| Crystal | Symmetry | Case | Method | Result |
|---|---|---|---|---|
| Mo2TeSe3 | No. 187 | at 300 K | r2SCAN+rVV10 | frequency below which heat is carried (50%) 64 cm-1; frequency below which heat is carried (90%) 120 cm-1 |
| β-berlinite (aluminum phosphate) | - | conduction electrons | HSE06 + spin-orbit coupling | Seebeck coefficient at 300 K (doping 1e+18 per cm³) -413 μV/K; Seebeck coefficient at 300 K (doping 1e+19 per cm³) -220 μV/K; Seebeck coefficient at 300 K (doping 1e+20 per cm³) -72 μV/K |